1. monoclinic PtAgNa2O4 in P2/m, #10: DFT (r2SCAN) avg. Bader charge (Na) 0.87 e, avg. Bader charge (Ag) 0.85 e, avg. Bader charge (Pt) 1.56 e, avg. Bader charge (O) -1.04 e
2. tetragonal Ga2AuTi5 in I4/mcm, #140: DFT (r2SCAN) avg. Bader charge (Ti) 1.08 e, avg. Bader charge (Au) -2.35 e, avg. Bader charge (Ga) -1.48 e
3. orthorhombic Mg2LaGeN in Cmcm, #63: DFT (r2SCAN) avg. Bader charge (La) 1.73 e, avg. Bader charge (Mg) 1.58 e, avg. Bader charge (Ge) -2.80 e, avg. Bader charge (N) -2.11 e
4. monoclinic CrFeTe4 in P2/m, #10: r2SCAN+rVV10 avg. Bader charge (Fe) 0.53 e, avg. Bader charge (Cr) 0.94 e, avg. Bader charge (Te) -0.37 e
5. Rb3CuBr5 in I422: r2SCAN+U+rVV10 avg. Bader charge (Rb) 0.85 e, avg. Bader charge (Cu) 0.79 e, avg. Bader charge (Br) -0.67 e
6. monoclinic FeTlKBr5 in C2/c, #15: r2SCAN+U+rVV10 avg. Bader charge (K) 0.86 e, avg. Bader charge (Tl) 0.72 e, avg. Bader charge (Fe) 1.42 e, avg. Bader charge (Br) -0.60 e
7. triclinic C24H32N6NiO12 in P-1, #2: r2SCAN+rVV10 avg. Bader charge (N) -1.28 e, avg. Bader charge (H) 0.20 e, avg. Bader charge (Ni) 1.27 e, avg. Bader charge (C) 0.63 e, avg. Bader charge (O) -1.26 e
8. monoclinic CrSbS3 in P21/m, #11: r2SCAN+rVV10 avg. Bader charge (Cr) 1.38 e, avg. Bader charge (Sb) 1.26 e, avg. Bader charge (S) -0.88 e
9. monoclinic Eu2F5 in C2/c, #15: DFT (r2SCAN) avg. Bader charge (Eu) 2.04 e, avg. Bader charge (F) -0.82 e
10. C12H14N2S6 in P-1: r2SCAN+rVV10 avg. Bader charge (C) 0.03 e, avg. Bader charge (H) 0.03 e, avg. Bader charge (N) -1.29 e, avg. Bader charge (S) 0.29 e
11. cubic GaTiMn2 in Fm-3m, #225: DFT (r2SCAN) avg. Bader charge (Mn) -0.16 e, avg. Bader charge (Ti) 0.94 e, avg. Bader charge (Ga) -0.63 e
12. rhombohedral Sc4S in R-3m, #166: DFT (r2SCAN) avg. Bader charge (Sc) 0.41 e, avg. Bader charge (S) -1.66 e